DFT results

Formula	Space group	Method	ΔHf [eV per atom]
Tl2PbNiF6	Pmmn	r2SCAN+U	-2.21
Rb3TmNb2O8	P-3m1	r2SCAN meta-GGA	-2.86
BaNb2Xe5F22	Fmmm	r2SCAN meta-GGA	-2.10
Y8BSe4S3	R-3m	r2SCAN meta-GGA	-1.99
Ta5Nb7	Cmmm	r2SCAN meta-GGA	0.00
La3CoAl2O9	P-3m1	r2SCAN+U	-3.32
Ca2Rh	C2/m	r2SCAN meta-GGA	-0.31
CdOsBr6	C2/m	r2SCAN+rVV10	-0.48
C2H6BaN4O5	P21/c	r2SCAN+rVV10	-0.99
MgTi4Se8	C2/m	r2SCAN meta-GGA	-1.35
Ag2PO4	P-1	r2SCAN meta-GGA	-1.31
Zr2RhIr	Cmcm	r2SCAN meta-GGA	-0.95